DFT results

At the r2SCAN+rVV10 level, PtS2O6F2 (P-3) shows an effective mass of conduction electrons within the a–b plane of 35 m₀ and a c-axis electron effective mass of 49 m₀.
At the r2SCAN+rVV10 level, C18H24N2O4Pd (P-1) shows an electron effective mass at 16° from the normal to the ac plane of 16 m₀, a conduction-band effective mass at 14° from [101] of 30 m₀ and a conduction-band effective mass at 17° from [10−1] of 34 m₀.